Calculated properties

Task: estimate the r2SCAN result for F6 In1 Ni1 (space group R-3) (+3% uniaxial strain along [0001], other dimensions held).
Answer: highest spin moment of any atom 2.249 μB, E_strained − E_unstrained 3.379 meV atom⁻¹ and uniaxial tensile stress (negative in compression) 2.832 GPa

Task: estimate the SevenNet-0 (machine-learned potential) result for Cl2 Cs3 F1 (space group P-3m1).
Answer: cell volume per atom 38.1 Å3/atom

Q: What does r2SCAN give for Cd2 Cs1 Ga1 Se4 (space group I-42m) (remark: doubtful)?
A: The mean electronic dielectric constant ε∞ is 6.954 and the orientationally averaged refractive index in the long-wavelength limit is 2.637.

Task: estimate the PET-OMAD-S (machine-learned potential) result for As1 Cd1 In1 S1 (space group R3m).
Answer: incompressibility 56 GPa

Q: What does r2SCAN give for orthorhombic CdP2 (+2.4% biaxial strain in the (001) plane, other dimensions held)?
A: The calculated energy gap is 1.61 eV.
Experimentally, unstrained CdP2 (phase not stated) has a band gap of 2.02 eV.

Q: What does r2SCAN give for Ge2 Pb1 Sn1 (space group Pmc2_1)?
A: The distance from Sn to its farthest first-shell neighbor is 2.671 Å.

Task: estimate the PBEsol result for Nb6NiAu (space group Pm-3).
Answer: incompressibility 199 GPa

Task: estimate the MACE-MPA-0 (machine-learned potential) result for Ca2ScRuO6 (space group Fm-3m) (remark: not the ground state; without LO-TO splitting).
Answer: highest optical phonon frequency at Γ 836 cm⁻¹

Task: estimate the r2SCAN result for Zr2Pd4HgAu (space group Cmmm).
Answer: ρ 12.24 g/cm^3, avg. NN distance rNN 2.878 Å, unit-cell parameter a 5.814 Å, cell length b 8.071 Å, unit-cell edge length c 5.816 Å and average distance from Au to its 12 nearest neighbors 2.886 Å

Q: What does PET-OMAD-S (machine-learned potential) give for Hf1 Sc1 Zr3 (space group Cm)?
A: The Hill-averaged shear modulus GH is 25.67 GPa, the E_VRH is 69.72 GPa, the Γ-point frequency of the computational cell's topmost phonon branch is 200.0 cm⁻¹, the mixing energy relative to ScZr4 and ScHf4 in the I4/m structure is -1.222 meV atom⁻¹, the Poisson's ratio from the Hill-averaged bulk and shear moduli is 0.358 and the polycrystalline longitudinal elastic wave velocity vl is 3.940 km s⁻¹.

Task: estimate the HSE06 result for Sc2S2O6ClF (space group Pm).
Answer: calculated direct band gap 5.558 eV

Q: What does HISS give for Al1 Ga5 P3 Sb3 (space group P3m1)?
A: The calculated energy gap is 0.30 eV.